## a parallel bilayer of WS2 midway between AbA BcB and AbA CaC stacking, sites lettered from the bottom, anions in capitals, in an applied vertical field D/ε0, positive upward, atoms held fixed
r²SCAN+rVV10 results
remark: not checked against measurements
energy relative to AbA BcB stacking at 2 V/nm: 13.27 meV per unit cell

## bilayer of WSSe (S-W-Se from the bottom) on WSSe (Se-W-S from the bottom) midway between AbA BcB and AbA CaC stacking, stacking written from the bottom layer up, anion sites capitalized, field D/ε0 applied normal to the layers, positive toward the top, no relaxation in the field
rev-vdW-DF2 results
remark: not checked against measurements
energy relative to AbA BcB stacking at 2 V/nm: 16.06 meV per unit cell